First-principles data

| crystal | space group | system | functional | remark | result |
|---|---|---|---|---|---|
| CuFeSb | R3m | Co substituting for Cu (8-fold site), 1 in 8 | GGA-PBEsol | - | lattice parameter along the a axis 4.038 Å; cell parameter along the c axis 19.73 Å; average of the 8 shortest interatomic distances from the doping site 2.634 Å; volume change per atom -1.715 % |
| FeCa₂SbO₆ | No. 14 | neutral Fe on the Ca site (Fe_Ca), 40-atom cell | GGA-PBEsol | not the ground state | cell spin magnetic moment 24 μB; largest local magnetic moment (spin contribution) 3.837 μB |
| (110)-oriented Pt₈V surface | No. 139 | 17.6 Å film | HSE | doubtful: it includes the strain energy of another functional's geometry | specific surface energy 1.86 J/m^2 |
| AlK₂H₅ | No. 123 | neutral H-site vacancy (V_H) (1-fold site), 32-atom cell, from the pure elements | r2SCAN+D3(BJ) | - | defect formation energy 1.41 eV |
| Zr₃Hf₄C₇ | No. 166 | neutral Zr-site vacancy (V_Zr) (site 2 of 2), 42-atom cell | GGA-PBEsol | - | N(E) within ~0.4 eV of EF 0.275 states/eV per atom |
| BiTlLiCs | No. 160 | Sb on the Bi site (Sb_Bi), 1 in 8 | HSE | doubtful: it includes the strain energy of another functional's geometry | energy of substitution -0.19 eV |
| VMg₂Br₆ | No. 12 | - | r²SCAN | doubtful: differences from other cells or methods may come from unequal k-meshes, smearings or other settings | effective mass of electrons 1.77 m_0 |
| (001)-oriented CuNbTe₂ surface | No. 11 | 20.6 Å film | GGA-PBEsol | - | N(E) within ~0.2 eV of EF 0.299 states/eV per atom |
| CuFr₂F₆ | No. 225 | neutral F self-interstitial (Fᵢ), 36-atom cell, from the pure elements | GGA-PBEsol | doubtful: the cells may differ in a second way, such as a distortion that only some of them made, so their differences needn't come from the stated change | defect formation energy 0.43 eV |
| AlWTi₂ | No. 225 | neutral Al on the W site (Al_W), 32-atom cell | TM | - | N(E) within ~0.4 eV of EF 0.589 states/eV per atom |
| Mo2SSe3 | Pmm2 | Cr substituting for Mo (site 3 of 4), 1 in 8 | rVV10 | - | energy of substitution 0.79 eV |
| BaSrBi4O8 | Cm | - | rev-vdW-DF2 | - | SrBi₂O₄–BaBi₂O₄ mixing energy (C2/m endmembers as reference) 3.118 meV/atom |
| V₃BC | No. 63 | - | r²SCAN | - | mean atomic volume 10.0 Å³/atom |
| MoMn2Ga | Fm-3m | (110) surface, 4.1 Å film | r2SCAN+SOC | doubtful | vacuum work function 4.32 eV |
| FeCoSi | Pnma | - | r²SCAN | - | N(E) within ~0.4 eV of EF 0.706 states/eV per atom; spin polarisation near the Fermi level -50.10 %; largest local magnetic moment (spin contribution) 2.302 μB |
| 2H-WS₂ | No. 194 | Mn on the W site (Mn_W), 1 in 8 | SCAN0 | - | cell spin magnetic moment 1 μB; largest local magnetic moment (spin contribution) 3.098 μB |